Simulation summary

r2SCAN ΔSCF on r2SCAN+rVV10 geometries predicts that a surface Ti atom (bonded to 5 N, and to F of the adsorbate; 0.1 Å above the adsorbate-free surface's top heavy atom; one of 2 alike) beside reacted XeF2 (split into Xe (on Ti) and 2 × F (on Ti)) on bare TiN(100) (coverage 0.86 per nm²) (remark: its lab check passed, but had no case like this; other products may be lower) has a XPS chemical shift of Ti 2p3/2 from the substrate component of 0.92 eV, an initial-state contribution to the substrate-referenced titanium 2p3/2 binding-energy shift of 0.88 eV and a final-state contribution to the Ti 2p3/2 core-level shift relative to the substrate peak of 0.04 eV. PBEsol ΔSCF on r2SCAN+rVV10 geometries gives an O atom (in Cl3H2HfO3Ti; bonded to H, Hf and Ti) of the adsorbed product of the step Hf-O-H* + TiCl4 → Hf-O-TiCl3* + HCl (earlier: HfCl4 binds at O-H and loses Cl as HCl, then H2O replaces the grafted group's Cl with OH, releasing HCl (three times)) on (101)-oriented α-cristobalite SiO2 with a single-silanol surface concentration of 4.9 × 10¹⁴ cm⁻² (surface concentration Γ = 0.61 nm⁻²) (remark: its lab check passed, but had no case like this; the product may have lower forms) an O 1s BE (vs. E_vac of the adsorbate-free surface, one-point calibration to experiment) of 538.22 eV and a XPS chemical shift of O 1s from the substrate component of 0.28 eV. r2SCAN predicts that three-coordinate P bonded to three Ge atoms in place of a dangling-bond Ge near the Al2O3/Ge(001) boundary (in the germanium layer, 0.5 Å away from interface 2 with Al2O3, bottom (001) face) (remark: one site in one model; not checked against measurements) has a passivation reaction energy (negative if exothermic) exchanging atoms with black P and Ge (Fermi level at mid-gap of Ge) of -0.58 eV. r2SCAN ΔSCF on HSE06 geometries predicts that a Ga atom (bonded to 3 O at 1.86 to 1.90 Å and 1 N at 1.96 Å; bonded to the added N; 0.3 Å into the amorphous InGaZn4O7 from the interface) at an O vacancy with added NH (charge +4; 0.4 Å into the amorphous InGaZn4O7 from the interface) in a stack of amorphous HfO2/amorphous InGaZn4O7 heterostructure (remark: atoms' shifts narrowly missed their lab check; one small model of the interface; includes a wider rearrangement of the stack; atoms move off their sites; the passivant doesn't stay bonded at the defect) has a Ga 2p binding energy shift with respect to the same atom without the defect of 0.60 eV. HSE06-D3//r2SCAN+rVV10 gives HfCl4 adsorbed on hydroxylated monoclinic HfO2(-111) with 2.3 × 10¹⁴ terminal and 2.3 × 10¹⁴ bridging OH per cm² (associative (non-dissociative) adsorption at 0.76 nm⁻²) (remark: not checked against measurements; partly dissociated, with a bond stretched by over 18%; at best metastable, as a reacted form is lower in r2SCAN+rVV10; a bond of the surface opens) an Ead (negative values indicate attraction to the surface) of -3.42 eV. PBEsol gives the fcc aluminum (111) junction with a 7-atomic-plane N-terminated rock-salt TiN(111) liner (bottom layer first, strain ≤ 3.7%, close-packed directions parallel, both leads aligned) (remark: the same calculation in r2SCAN missed its lab check; an idealized interface) a work of adhesion between the TiN and the upper Al of 5.14 J/m². r2SCAN gives an H atom (neighbours Ga at 1.68 Å (which has 4 O); nearest O at 2.47 and 2.66 Å) at an O vacancy holding two H (charge 0; as two H on metals; the missing O was bonded to 1 In and 2 Ga; nearest metals Ga at 1.8 Å, In at 2.1 Å, Ga at 2.9 Å, Ga at 3.0 Å and Ga at 3.3 Å) in amorphous In-Ga oxide (In:Ga = 1:1) (remark: such values missed their lab check, which had only other elements; a learned potential made the glass; includes a lasting rearrangement of the glass) a ²H NMR quadrupolar coupling parameter C_Q of 0.047 MHz and an EFG asymmetry parameter η of 0.20. r2SCAN predicts that Nb2CAs MAX phase (space group P63/mmc) (r2SCAN structure) has a specific Sharvin conductance, (0001) plane of 0.644 ×10¹⁵ S/m², a specific Sharvin conductance, (10-10) plane of 0.556 ×10¹⁵ S/m², a specific Sharvin conductance, (11-20) plane of 0.558 ×10¹⁵ S/m² and a specific Sharvin conductance, (10-11) plane of 0.566 ×10¹⁵ S/m².